DFT results

Task: estimate the r2SCAN meta-GGA result for Hf₄CN (space group No. 74).
Answer: stiffness coefficient c11 286 GPa, stiffness coefficient c12 53.9 GPa, stiffness coefficient c13 152 GPa, stiffness coefficient c22 275 GPa, stiffness coefficient c23 162 GPa and stiffness coefficient c33 173 GPa

Q: What does r2SCAN meta-GGA give for CuAu6In (space group P4/mmm)?
A: The stiffness coefficient c11 is 153 GPa, the stiffness coefficient c12 is 135 GPa, the stiffness coefficient c13 is 132 GPa, the stiffness coefficient c33 is 150 GPa, the stiffness coefficient c44 is 20.6 GPa and the stiffness coefficient c66 is 17.4 GPa.

Q: What does r2SCAN meta-GGA give for PdBiAs2 (space group C2/m)?
A: The stiffness coefficient c11 is 215 GPa, the stiffness coefficient c12 is 36.6 GPa, the stiffness coefficient c13 is 48.8 GPa, the stiffness coefficient c22 is 126 GPa, the stiffness coefficient c23 is 63.4 GPa and the stiffness coefficient c33 is 89.5 GPa.

Task: estimate the r2SCAN meta-GGA result for SrZrB₂O₆ (space group No. 148).
Answer: stiffness coefficient c11 243 GPa, stiffness coefficient c12 78.0 GPa, stiffness coefficient c13 76.4 GPa, stiffness coefficient c33 113 GPa, stiffness coefficient c44 36.7 GPa and stiffness coefficient c14 16.8 GPa